DFT results

With PBEsol, we obtain for polar orthorhombic (Pca21) Hf0.5Zr0.5O2 with Al on 6.25% of the cation sites and W on 3.12% of the cation sites (zero stress, single Zr15Hf14Al2WO64 SQS cell, homogeneous polarization switching with polar and spacer layers interchanged) (remark: not checked against measurements; another path to the same state is lower) a ΔE_sw (switching barrier) of 54.1 meV per formula unit.

Calculations on wz-AlN:Zn,Ti with 8.33% Zn and 8.33% Ti as percentages of all cation sites (film orientation (0001), -1% biaxial strain, single quasi-random Al40Zn4Ti4N48 supercell, lowest unconstrained path located for switching 48 formula units) with PBEsol (remark: not checked against measurements) yield a ΔE_sw (switching barrier) of 86.1 meV per formula unit.

Calculations on orthorhombic Pca2₁ ZrO2 ((101) film under -2% biaxial strain, lowest of the unconstrained polarization-reversal paths found, 32 f.u. reversed) with HSE06 on r2SCAN+rVV10 geometries (remark: not checked against measurements) yield a ΔE_sw (switching barrier) of 54.2 meV per formula unit.

With LDA, we obtain for wz-GaN:Sr,Si with 4.17% Sr and 4.17% Si as percentages of all cation sites (zero stress, one Ga44Sr2Si2N48 SQS supercell, best unconstrained minimum-energy path found for switching 48 f.u.) (remark: not checked against measurements) a ΔE_sw (switching barrier) of 111.6 meV per formula unit.

Calculations on Zn,O-codoped wurtzite Al0.67Sc0.33N with 8.33% of the cation sites occupied by Zn and 8.33% of the anion sites by O (zero stress, one Al28Sc16Zn4N44O4 SQS supercell, best unconstrained minimum-energy path found for switching 48 f.u.) with LDA (remark: not checked against measurements) yield a ΔE_sw (switching barrier) of 50.4 meV per formula unit.

With r2SCAN+rVV10, we obtain for holmium-doped Hf0.5Zr0.5O2 in the polar Pca2_1 phase, Ho on 6.25% of cation sites with compensating V_O on 1.56% of O sites (cell relaxed to zero stress, single Hf15Zr15Ho2O63 SQS, all units switched together through Pbcm, oxygen penetrating the cation planes) (remark: not checked against measurements) a ΔE_sw (switching barrier) of 146.3 meV per formula unit, a ΔE(reversed − initial), same dopant site occupancy of 3.6 meV per formula unit and a P_s along c (ΔP/2) of 66.4 μC/cm2.

Calculations on lanthanum-doped ZrO2 in the polar Pca2_1 phase, La on 6.25% of cation sites with compensating V_O on 1.56% of O sites (biaxially strained (0%) (001) film, single Zr30La2O63 SQS, coherent polarization reversal by exchange of the polar and nonpolar spacer layers) with r2SCAN+rVV10 (remark: not checked against measurements) yield a ΔE_sw (switching barrier) of 32.4 meV per formula unit, a ΔE(reversed − initial), same dopant site occupancy of 25.4 meV per formula unit and a P_s along c (ΔP/2) of 38.1 μC/cm2.

Calculations on polar orthorhombic (Pca21) HfO2 with Si on 3.12% of the cation sites and Ce on 3.12% of the cation sites (cell relaxed to zero stress, single Hf30SiCeO64 SQS, all units switched together through Pbcm, oxygen penetrating the cation planes) with LDA (remark: not checked against measurements) yield a ΔE_sw (switching barrier) of 164.7 meV per formula unit, a ΔE(reversed − initial), same dopant site occupancy of 2.4 meV per formula unit and a P_s along c (ΔP/2) of 72.8 μC/cm2.

With r2SCAN, we obtain for HfO2 (polar orthorhombic, No. 29) doped with Gd on 6.25% of cation sites and F on 3.12% of anion sites (cell relaxed to zero stress, single Hf30Gd2O62F2 SQS, all units switched together through Pbcm, oxygen penetrating the cation planes) (remark: not checked against measurements) a ΔE_sw (switching barrier) of 180.9 meV per formula unit, a ΔE(reversed − initial), same dopant site occupancy of 6.8 meV per formula unit and a P_s along c (ΔP/2) of 68.1 μC/cm2.

Calculations on wurtzite-phase Zn0.67Mg0.33O in which selenium occupies 2.08% of the anion positions (fully relaxed, one Zn32Mg16O47Se SQS, uniform switching through the layered hexagonal (P6_3/mmc) structure) with r2SCAN (remark: not checked against measurements) yield a ΔE_sw (switching barrier) of 75.6 meV per formula unit, a ΔE(reversed − initial), same dopant site occupancy of 7.5 meV per formula unit and a P_s along c (ΔP/2) of 80.4 μC/cm2.

Calculations on scandium-doped HfO2 in the polar Pca2_1 phase, Sc on 6.25% of cation sites with compensating V_O on 1.56% of O sites (biaxially strained (+2%) (111) film, single Hf30Sc2O63 SQS, coherent polarization reversal through the tetragonal structure) with LDA (remark: not checked against measurements) yield a ΔE_sw (switching barrier) of 50.5 meV per formula unit, a ΔE(reversed − initial), same dopant site occupancy of 7.6 meV per formula unit and a P_s along c (ΔP/2) of 48.5 μC/cm2.

With r2SCAN, we obtain for calcium-doped Hf0.5Zr0.5O2 in the polar Pca2_1 phase, Ca on 6.25% of cation sites with compensating V_O on 3.12% of O sites (biaxially strained (-2%) (001) film, single Hf15Zr15Ca2O62 SQS, coherent polarization reversal by exchange of the polar and nonpolar spacer layers) (remark: not checked against measurements) a ΔE_sw (switching barrier) of 64.0 meV per formula unit, a ΔE(reversed − initial), same dopant site occupancy of 55.0 meV per formula unit and a P_s along c (ΔP/2) of 50.0 μC/cm2.

Calculations on polar orthorhombic (Pca21) Hf0.5Zr0.5O2 with Y on 9.38% of the cation sites and V on 9.38% of the cation sites (stress-free, one quasi-random Hf13Zr13Y3V3O64 cell, lowest unconstrained path found for polarization reversal in 32 formula units) with HSE06 on r2SCAN+rVV10 geometries (remark: not checked against measurements; the polar phase is strongly distorted; the path passes a structure below both polar states) yield a ΔE_sw (switching barrier) of 14.7 meV per formula unit.

With LDA, we obtain for wurtzite-phase AlN in which 25% of the cations are replaced by magnesium and 25% by hafnium, with the substituents filling neighboring basal cation layers one by one (mechanically free, Al24Mg12Hf12N48 cell, lowest of the unconstrained pathways found for reversing the polarization of 48 formula units) (remark: not checked against measurements; its saddle is one of uniform reversal) a ΔE_sw (switching barrier) of 33.2 meV per formula unit.

Calculations on polar orthorhombic (Pca21) ZrO2 with uncompensated vacancies on 3.12% of the O sites ((111) film at +2% biaxial strain, Zr32O62 cell, uniform polarization reversal through the tetragonal structure) with HSE06 on r2SCAN+rVV10 geometries (remark: not checked against measurements) yield a ΔE_sw (switching barrier) of 29.6 meV per formula unit.

With HSE06 on r2SCAN+rVV10 geometries, we obtain for ZrO2 (polar orthorhombic, No. 29) doped with Gd on 12.5% of cation sites and F on 6.25% of anion sites (0 GPa, one Zr28Gd4O60F4 quasirandom supercell, spatially uniform +P to −P switching, tetragonal pathway) (remark: not checked against measurements; the tetragonal structure is distorted) a ΔE_sw (switching barrier) of 43.1 meV per formula unit.

Calculations on polar orthorhombic (Pca21) ZrO2 with Pr on 6.25% of the cation sites and compensating vacancies on 1.56% of the O sites (stress-free, one quasi-random Zr30Pr2O63 cell, lowest unconstrained path found for polarization reversal in 32 formula units) with r2SCAN+rVV10 (remark: not checked against measurements) yield a ΔE_sw (switching barrier) of 29.2 meV per formula unit.

With PBEsol, we obtain for wz-AlN:Ca,Hf with 8.33% Ca and 8.33% Hf as percentages of all cation sites ((0001) layer under equibiaxial strain of 0%, one Al40Ca4Hf4N48 special quasi-random cell, domain-wall-free polarity inversion through the h-BN-like layered structure) (remark: not checked against measurements) a ΔE_sw (switching barrier) of 321.9 meV per formula unit, a ΔE(reversed − initial), same dopant site occupancy of 14.9 meV per formula unit and a P_s along c (ΔP/2) of 121.5 μC/cm2.

Calculations on polar orthorhombic (Pca21) HfO2 with Se on 1.56% of the anion sites (stress-free, Hf32O63Se cell, lowest unconstrained path found for polarization reversal in 32 formula units) with r2SCAN+rVV10 (remark: not checked against measurements) yield a ΔE_sw (switching barrier) of 44.9 meV per formula unit.

With LDA, we obtain for wurtzite ZnS with Cd on 33.3% of the cation sites (stress-free, one quasi-random Zn32Cd16S48 cell, uniform polarization reversal through the layered hexagonal structure) (remark: not checked against measurements) a ΔE_sw (switching barrier) of 303.0 meV per formula unit, a ΔE(reversed − initial), same dopant site occupancy of 0.1 meV per formula unit and a P_s along c (ΔP/2) of 62.2 μC/cm2.

With r2SCAN+rVV10, we obtain for polar orthorhombic (Pca21) Hf0.25Zr0.75O2 with Sr on 3.12% of the cation sites and compensating vacancies on 1.56% of the O sites (stress-free, one quasi-random Zr24Hf7SrO63 cell, uniform polarization reversal with the polar and spacer layers swapping roles) (remark: not checked against measurements) a ΔE_sw (switching barrier) of 51.0 meV per formula unit, a ΔE(reversed − initial), same dopant site occupancy of 20.1 meV per formula unit and a P_s along c (ΔP/2) of 48.9 μC/cm2.

With LDA, we obtain for Hf0.5Zr0.5O2 (polar orthorhombic, No. 29) doped with Sc on 6.25% of cation sites and Cl on 3.12% of anion sites (cell relaxed to zero stress, single Hf15Zr15Sc2O62Cl2 SQS, all units switched together through Pbcm, oxygen penetrating the cation planes) (remark: not checked against measurements) a ΔE_sw (switching barrier) of 124.0 meV per formula unit, a ΔE(reversed − initial), same dopant site occupancy of 2.3 meV per formula unit and a P_s along c (ΔP/2) of 62.3 μC/cm2.

Calculations on wz-AlN:Ca,Ti with 8.33% Ca and 8.33% Ti as percentages of all cation sites ((0001) layer under equibiaxial strain of +3%, one Al40Ca4Ti4N48 special quasi-random cell, domain-wall-free polarity inversion through the h-BN-like layered structure) with LDA (remark: not checked against measurements) yield a ΔE_sw (switching barrier) of 130.7 meV per formula unit, a ΔE(reversed − initial), same dopant site occupancy of 14.4 meV per formula unit and a P_s along c (ΔP/2) of 109.8 μC/cm2.

Calculations on wurtzite Al0.67Sc0.33N with As on 8.33% of the anion sites (stress-free, one quasi-random Al32Sc16N44As4 cell, lowest unconstrained path found for polarization reversal in 48 formula units) with r2SCAN (remark: not checked against measurements) yield a ΔE_sw (switching barrier) of 53.4 meV per formula unit.